Calculated properties

* alpha-quartz germanium oxide (P3_121), Al–Y defect pair (Al_{Ge}–Y_{Ge}), lowest formation energy configuration for each q: HSE06 (remark: the supercell may bias an open shell's anisotropy; not checked against measurements) rate of change of the formation energy with equibiaxial tensile strain in (001), charge -1, Fermi level at the top of the valence band -111 meV/%, rate of change of the formation energy with uniaxial-stress tensile strain along [100], q = -1, Fermi energy at the valence band edge, lowest value over orientations -70 meV/%, max ∂E_form/∂ε for [100] uniaxial stress, tension positive, maximum taken over orientations, charge state q = -1, ε_F = VBM -7 meV/%
* bare anatase TiO2(101), ordered monolayer of the carboxylic acid C8H8O2 (R-COOH → RCOO* + H*, R = benzyl, H* on a surface anion), 5.17 molecules per nm², 2 per cell: BEEF-vdW on rev-vdW-DF2 geometries (remark: this kind of calculation missed its lab check; such changes were mostly too negative) coating-induced work function change Δφ from the vacuum level shift under flat-band conditions -0.71 eV
* decomposition of adsorbed CHCCHCHC to adsorbed CCHCHC and adsorbed CH on the Pt(111) surface: r2SCAN+rVV10//rev-vdW-DF2 (remark: the same calculation in rev-vdW-DF2 missed its lab check; the saddle has no imaginary mode on a rigid slab) activation energy from the adsorbed reactant 1.27 eV
* AlFI2(a) → AlI2(a) + F(a) on the Al-terminated (10-11) face of Ni2Al3: RPBE//rev-vdW-DF2 (remark: this method puts whole depositions too far uphill) surface reaction energy ΔE, each adsorbate in its own cell 0.07 eV
* gaseous Te(NHMe)(NEtMe), name: (ethylmethylamido)(methylamido)tellurium: binary-encounter-Bethe (BEB) theory on Hartree-Fock orbitals with an ωB97M-V threshold (remark: not checked against measurements) E(σ_max) for electron-impact ionization 70 eV
* Mo3Si (Pm-3n), free-standing 1.16 nm thick (100) film, 9 atomic layers, both faces Mo/Si-terminated, 300 K, current along the more conductive in-plane <100> axis, by projection on atomic spheres: r²SCAN relative contribution of atomic layer 1 from the top (molybdenum and silicon) to the ballistic conductance 20.3 %, proportion of the total ballistic conductance G_bal in atomic plane 2 from the top (a plane of molybdenum) 7.0 %, relative contribution of atomic layer 3 from the top (molybdenum and silicon) to the ballistic conductance 11.7 %, proportion of the total ballistic conductance G_bal in atomic plane 4 from the top (a plane of molybdenum) 5.1 %, relative contribution of atomic layer 5 from the top (molybdenum and silicon) to the ballistic conductance 11.9 %
* amorphous indium gallium oxide with an atomic In:Ga ratio of 3:1, Ga atom (bonded to 4 O; 3.24 Å from the defect) at interstitial H (charge -1; as a hydroxyl; nearest metals In at 2.6 Å, In at 2.6 Å, In at 3.0 Å, In at 3.0 Å and Ga at 3.2 Å): HSE06 on r2SCAN geometries (remark: such values missed their lab check; a learned potential made the glass; it may ionize in a larger cell; metals trap two of the electrons, and in HSE06 such forms are almost never as stable as charge +1; includes a lasting rearrangement of the glass) ⁷¹Ga C_Q 26.0 MHz
* cubic tantalum mononitride (Fm-3m), isolated [110] nanowire with a diameter of 0.78 nm, made, 14-atom Ta7N7 repeat unit, axial transport at 300 K: r²SCAN (remark: not checked against measurements; magnetic here, unlike the bulk, perhaps spuriously) ballistic conductance G_b with E_F shifted by -0.2 eV 2.48 G₀, ballistic conductance G_b with E_F shifted by -0.1 eV 2.48 G₀, ballistic conductance G_b with E_F shifted by +0.1 eV 2.17 G₀, ballistic conductance G_b with E_F shifted by +0.2 eV 2.45 G₀
* amorphous Ga2O3, O atom (neighbours Ga at 1.86 Å (which has 4 O), Ga at 1.88 Å (5 O), Ga at 1.95 Å (5 O)), defect-free, quenched sample 6: HSE06 ΔSCF on r2SCAN geometries (remark: not checked against measurements; a learned potential made the glass) E_B(O 1s) − ⟨E_B(O 1s, defect-free film)⟩ 0.30 eV
* Ge (Fd-3m), As on Ge's site at the Lomer edge dislocation, Burgers vector 1/2⟨110⟩, line along ⟨110⟩, glide plane (001), core structure: 5/7 ring, one defect per 16.1 Å of line: dielectric-dependent r2SCAN hybrid on r2SCAN geometries (remark: the same calculation in r2SCAN missed its lab check in Si; an electronic state is unsure; the crystal between the cell's cores is strongly sheared) defect–dislocation interaction energy at defect charge q = +1, with attraction counted as positive 0.45 eV
* 4H-carborundum, Mg–C defect pair (Mg_{Si}–C_{i}), Si k-site, spin moment 0 μB at q = +2, 1 μB at q = +1, not the ground-state structure at q = +2 but a metastable one: DD-r2SCAN + one-dimensional multiphonon theory with HSE06 coupling (remark: it has rearranged away from the named sites; the same atoms are lower as another defect; such values missed their lab check badly, and real capture can be far faster) hole trapping cross-section at 300 K, direct multiphonon mechanism, trap charge +1 before capture 2.6e-17 cm²
* unmodified RuO2 (110) surface, ordered monolayer of the carboxylic acid C7H6O2 (R-COOH → RCOO* + H*, R = phenyl, H* on a surface anion), molecular coverage 3.4 nm⁻², 2 per periodic cell: rev-vdW-DF2 (remark: not checked against measurements; r2SCAN+rVV10's magnetism here may be an artefact) substrate workfunction (WF) before SAM deposition 5.68 eV
* amorphous In-Ga-Zn-O (In:Ga:Zn = 3:2:1), O atom (neighbours Ga at 1.85 Å (which has 5 O), In at 2.11 Å (6 O), In at 2.20 Å (6 O)), quenched structure 7, no defects, broadening of 1 eV, energy axis shifted so the ZnO peak matches experiment: r2SCAN with half a core hole (remark: not checked against measurements; a learned potential made the glass) oxygen K-edge photoabsorption cross section at peak 1 of 3 0.84 Mb, O K-edge absorption cross section at the 2nd of 3 peaks 0.79 Mb, absolute height of the 3rd of 3 oxygen K-edge absorption peaks 0.95 Mb
* complex of Re(C2H5)F5 with Zn(C2H5)F formed when ReF6 and Zn(C2H5)2 exchange ligands in the gas phase, spin multiplicity 2: PW6B95-D3(BJ)//ωB97X-D3(BJ) (remark: not checked against measurements; strong spin-orbit coupling is left out) H − H(separated reactants) at 298 K -151.7 kJ/mol
* β-trisilicon tetranitride, Ag in an interstitial position (Ag_{i}), charge -2, spin 1/2, about Cs symmetry, nucleus: Si with 4 N at 1.69 to 1.75 Å, 3.2 Å from the atom with the most spin, mean of 2 alike: HSE06 (remark: this charge is never the stable one; the isotropic part lacks core polarization) ²⁹Si principal hyperfine coupling constant (smallest in magnitude) -31.3 MHz, middle principal silicon-29 HFC value by magnitude -31.7 MHz, largest-magnitude principal value of the ²⁹Si hyperfine tensor -37.4 MHz
* Al at the Cu/α-Al2O3 coincidence phase boundary, (111) plane of Cu against the O-terminated (0001) plane of α-Al2O3, one impurity atom per 0.72 nm², near-coincidence match of 13:4 surface cells, in-plane rotation 13.9°, misfit accommodated by straining Al2O3 -4.2% and -4.2%: PBEsol (remark: the same calculation in r2SCAN missed its lab check; an idealized interface, with no sites tried inside the Al2O3; a lower, rearranged form isn't counted; the fracture surfaces are metastable; the conductor would break within itself first; the bare oxygen-rich face may have a lower form) Rice-Wang change in work of separation per solute atom, solute on the Cu fracture surface (negative if embrittling) 3.44 eV
* the reaction 5 Ti(CH3CH(CH3)O)4(g) + 9 SiH2Cl2(g) → Ti5Si3(s) + 6 SiHCl3(g) + 20 CH3C(CH3)O(g) + 16 H2(g): optB88-vdW//rev-vdW-DF2 (remark: this method missed its lab check, putting depositions too far uphill) reaction energy (electronic) 30.77 eV, reaction free energy at 200 °C with each gas at 1 bar 7.25 eV, reaction free energy at 300 °C with each gas at 1 bar 3.13 eV, reaction free energy at 400 °C with each gas at 1 bar -1.01 eV
* TS2 of aqueous Si-N scission by H2F3⁻ (silicon nitride modeled as the cluster Si(NH2)F2-NHSiH3), 3 further explicit waters, etchant at 1 mol/L, associative path; at this point: 3 H transfers: B3LYP-D4/C-PCM length of the Si–N bond to the leaving group 1.746 angstrom, unsigned wavenumber of the imaginary mode 410 cm^-1
* Si(110) surface with its remaining dangling bonds terminated by H, reaction Si2H6(g) → SiH3* + SiH3* (dissociative adsorption) at two top atoms that face each other across a trough (bare Si and bare Si), 1.25 nm² supercell: r2SCAN+rVV10 length after reaction of the shorter of the two Si-Si bonds formed 2.34 angstrom, larger of the two new Si–Si bond distances in the product structure 2.35 angstrom
* amorphous SiO2 with a surface OH density of 4.1 nm⁻², reaction O-H* + O-Ti(C5H5)(NMe2)2* → (O)2Ti(C5H5)(NMe2)* + HNMe2 (later ligand exchange; following O-H* + TiCp(NMe2)3 → O-Ti(C5H5)(NMe2)2* + HNMe2; the grafted Ti is bonded to one O of the surface), cell area 1.45 nm²: transition-state theory on HSE06-D3(BJ)//r2SCAN+rVV10 with a ωB97M-V cluster correction (remark: r2SCAN+rVV10 missed its lab check on barriers; one patch of a glass that a learned potential made) log₁₀ k at 100 °C (barrier crossing, k in s⁻¹) 9.0, log₁₀ k at 200 °C (barrier crossing, k in s⁻¹) 9.8, log₁₀ k at 300 °C (barrier crossing, k in s⁻¹) 10.3, log₁₀ k at 400 °C (barrier crossing, k in s⁻¹) 10.6
* amorphous In-Ga-Zn oxide (In:Ga:Zn = 1:1:2), Ga atom (with a share of the trapped electrons; neighbours O at 1.85, 2.00 and 2.00 Å; nearest metal In at 2.67 Å; 3.93 Å from the defect) at interstitial H (charge -1; as a hydroxyl; nearest metals Zn at 2.5 Å, Zn at 2.6 Å, Zn at 2.6 Å, Zn at 2.6 Å and In at 2.7 Å): r²SCAN (remark: a learned potential made the glass; it may ionize in a larger cell; metals trap two of the electrons, and in HSE06 such forms are almost never as stable as charge +1; includes a lasting rearrangement of the glass) additional s electron count in the atom's sphere compared with its defect-free value 0.13
* hydrogenated amorphous SiC with 42 atomic percent hydrogen (simulated as Si40C44H60), reaction Si-CH3 + HBr → Si-Br + CH4 of one molecule with one Si-CH3 bond, at one 1.89 Å bond picked as typical, with the attacked Si bonded to 3 C and 1 Si, and the leaving C to 3 H and 1 Si at angles of 107°, 107° and 119° to the bond, with the molecule beside it, before it reacts: r2SCAN+rVV10 (remark: the glass is a bond-switching model) distance between the attacked Si and the leaving C 1.89 angstrom, distance of the molecule's bromine atom from the attacked silicon atom 6.91 angstrom, interatomic distance between the reacting molecule's Br and the migrating H 1.45 angstrom, distance between the leaving C and the transferred H 5.65 angstrom
* clean wz-ZnO(10-10) surface, surface Zn atom (bonded to 3 O, and to F of the adsorbate; 0.1 Å above the adsorbate-free surface's top heavy atom; Zn-O 1.96 to 2.09 Å, Zn-adsorbate F 1.90 Å) beside reacted NF3 (split into FN (on O) and 2 × F (on Zn)), surface coverage 0.75 nm⁻²: r2SCAN ΔSCF on r2SCAN+rVV10 geometries (remark: its lab check passed, but had no case like this; its calibration, in a metal, may not carry over; other products may be lower) binding energy E_b of the zinc 2p3/2 level with respect to the vacuum level of the surface without adsorbates (calibrated to one measured line) 1026.83 eV
* non-defective Si-O bond near the SiO2-on-GaN(1-100) interface, 1.3 Å into the amorphous SiO2 from interface 1, total charge 0, reaction: among the atoms of Si-O + a free H atom, a step that forms O-H: r2SCAN+rVV10 (remark: one path at one site in one model; not checked against measurements) initial-state energy vs. neutral site plus a gas-phase H atom -0.08 eV
* a free-standing (001) film of 6 cation layers cut from polar orthorhombic (Pca21) Hf0.5Zr0.5O2, polar axis c, Hf and Zr in alternate planes, 1×2 cell, with 2 × (OH⁻ added on the positive face and H⁺ added on the negative face), doped with 1 N for O and 1 F for O per 53 Å² cell, dopants in the outermost cation layer at the polarization's negative face: r2SCAN on r2SCAN+rVV10 geometries (remark: not checked against measurements) N doping energy relative to HF and NH3 as reactants and H2O as product 0.118 eV per N
* breaking of the silicon-silicon bond in Si(SiH3)(OH)2-SiH3 (a molecular model of silicon) by the OH⁻ ion in water, 1 additional explicit water molecule(s), etchant 1 mol/L, associative pathway: ωB97M-V/SMD//B3LYP-D4 (remark: this method missed its lab check; the change with temperature is unreliable; with so few waters the barrier may be far off) effective activation Gibbs energy at 80 °C (maximum rise above the lowest preceding minimum, reactants included) 43.2 kJ/mol, log10 of the Eyring rate constant per bond (s⁻¹) at 80 °C and 1 M etchant 6.5
* saturated GaN(10-10) with one Ga–NH2 bond per topmost Ga and one N–H bond per topmost N, band of the N-H stretch of hydrogen-bonded NH bonded to Ga and Hf (one mode per cell) at the reacting site after the step N-H* + HfCl4 → N-HfCl3* + HCl, 1.0 nm² surface cell: r2SCAN+rVV10 (remark: the product may have lower forms; rough for a hydrogen-bonded group) anharmonic vibrational frequency in the Morse approximation 3050 cm^-1
* single Sr atom on suspended 1H-MoS2 monolayer with a 21.8° 5-7 tilt grain boundary having Mo-Mo bonds, as adsorbed: r2SCAN+rVV10 Bader partial charge of strontium 1.56 e, m_Hirshfeld(Sr) 0.00 Bohr magnetons, total magnetic moment 0.0 Bohr magnetons, shortest Sr–S distance d_min 2.83 angstrom, shortest Sr–Mo distance d_min 3.33 angstrom
* third transition state in the aqueous cleavage of the Si-Ge bond of SiH2(OH)-GeH3 (a cluster model of SiGe) by water (helped by NH3), 3 further explicit waters, etchant at 1 mol/L, associative path; at this point: H transfer: B3LYP-D4/C-PCM length of the Si–Ge bond to the leaving group 4.089 angstrom, unsigned wavenumber of the imaginary mode 1387 cm^-1
* hexagonal vanadium mononitride (P-6m2), vacancy-mediated Zn diffusion, on the V sublattice, in a pair with one V vacancy: r²SCAN (remark: a structure wasn't relaxed in its final electronic state) QTAIM (Bader) net atomic charge of Zn at the saddle point 1.09 e, magnetic moment of Zn at the transition state 0.06 Bohr magnetons, saddle-point relaxation volume 3.5 Å³, shortest Zn–N separation in the transition-state geometry 2.09 angstrom, shortest Zn–V separation in the transition-state geometry 2.61 angstrom
* tetragonal iridium dioxide (P4_2/mnm), B_{i} diffusion: RPBE on rescaled r2SCAN geometries (remark: not checked against measurements) 3D migration energy barrier E_m without zero-point correction 2.60 eV, 3D diffusion barrier with r2SCAN zero-point correction 2.57 eV
* bare (01-12) facet of Cr2O3, reaction Cr* + ZrCl4(g) → [1 Zr in Cr's place, with 1 Cl adsorbed]* + CrCl3(g) at a top Cr atom (originally bonded to 5 O), 1.32 nm² supercell: RPBE//r2SCAN+rVV10 (remark: not checked against measurements) reaction energy for the conversion step 0.00 eV